DFT (r2SCAN) run on AlAu₄CuZn₂ (#166) finished: colour CIELAB (L*) = 85, colour CIELAB (a*) = 1, colour CIELAB (b*) = 2, colour CIELAB (C*) = 2